Computed values

Cd_Mn (site 2 of 2) in CaMn₂SnO₆ (space group R3, #146) (substitution level 1/8) was studied in GGA-PBEsol, where its net spin moment of the cell equals 27 μB and its largest spin moment on one atom equals 3.857 μB.

Rh_W in tetragonal WO₃ (space group P4/ncc, #130) (x_Rh = 12.5%) was studied in TM (remark: doubtful: the moment doesn't fit the electron count, so bands are partly filled on this k-mesh), where its net spin moment of the cell equals 1.694 μB and its largest spin moment on one atom equals 0.673 μB.

Within r²SCAN, Li_Zn in Gd₂ZnO₄ (space group C2/m, #12) (substitution level 1/4) is found to have a net spin moment of the cell of 55 μB and a largest spin moment on one atom of 6.905 μB.

Within mBJ, Mg_Al (site 1 of 3) in Al₇NAs₆ (space group R3, #146) (substitution level 1/21) (remark: doubtful: the moment doesn't fit the electron count, so bands are partly filled on this k-mesh) is found to have a net spin moment of the cell of 0.873 μB and a largest spin moment on one atom of 0.062 μB.

Within r2SCAN+D3(BJ), Bi_Te (site 1 of 2) in Cd₆SSe₃Te₂ (space group Pm, #6) (substitution level 1/8) is found to have a net spin moment of the cell of 1 μB and a largest spin moment on one atom of 0.230 μB.

Within rVV10, Pb_Zr in ZrS₃ (space group P2₁/m, #11) (substitution level 1/8) (remark: doubtful: the moment doesn't fit the electron count, so bands are partly filled on this k-mesh) is found to have a net spin moment of the cell of 1.333 μB and a largest spin moment on one atom of 0.138 μB.

Within MS1, Br substituting for S (next to 1 Pb, 3 Rb and 2 Th) in Rb2ThPbS4 (space group P2/m) (6.25% Br) is found to have a net spin moment of the cell of 0.998 μB and a largest spin moment on one atom of 0.143 μB.

Within DFT-LDA, Va_Ga⁰ (site 4 of 4) in Ga₂AlN₃ (space group Pm, #6) (48 atoms per supercell) is found to have a net spin moment of the cell of 3 μB and a largest spin moment on one atom of 0.687 μB.

Mn_Nb in Nb₃Rh (space group Pm3̄n, #223) (substitution level 1/24) was studied in r²SCAN (remark: doubtful), where its net spin moment of the cell equals 2.755 μB.

Within r²SCAN, Hᵢ⁰ in MgCdZn₄S₆ (space group P3m1, #156) (36 atoms per supercell) (remark: doubtful: the moment doesn't fit the electron count, so bands are partly filled on this k-mesh) is found to have a net spin moment of the cell of 0.875 μB and a largest spin moment on one atom of 0.164 μB.

C_N (site 2 of 3) in Al₂B₄N₅P (space group P1, #1) (substitution level 1/15) was studied in DFT-LDA, where its net spin moment of the cell equals 0.938 μB and its largest spin moment on one atom equals 0.142 μB.

Au_Pb in zero-dimensional perovskite Cs₄PbBr₆ (space group R3̄c, #167) (substitution level 1/4) was studied in PBEsol+D3, where its net spin moment of the cell equals 1 μB and its largest spin moment on one atom equals 0.339 μB.

Within r²SCAN, Va_O⁰ in V₂OF₄ (space group P1̄, #2) (28 atoms per supercell) is found to have a net spin moment of the cell of 18 μB and a largest spin moment on one atom of 2.290 μB.

As_S (site 3 of 3) in ordered SnS₁.₅Se₀.₅ (space group Cm, #8) (x_As = 8.33%) was studied in DFT-LDA, where its net spin moment of the cell equals 0.999 μB and its largest spin moment on one atom equals 0.407 μB.

Se_I (site 2 of 2) in ordered NaBr₀.₂I₀.₈ (space group I4/mmm, #139) (substitution level 1/12) was studied in GGA-PBEsol, where its net spin moment of the cell equals 1 μB and its largest spin moment on one atom equals 0.618 μB.

Mo_Sc in wolframite-type ScNbO₄ (substitution level 1/4) was studied in GGA-PBEsol, where its net spin moment of the cell equals 3 μB and its largest spin moment on one atom equals 1.588 μB.